Computed values

According to ΔSCF with r²SCAN, (−1, −1)%-strained hexagonal BN with the boron atoms at (-1,0) and (1,1) and the nitrogen atoms at (-1,-1) and (0,0) replaced by carbon has a triplet excitation energy of 2.90 eV.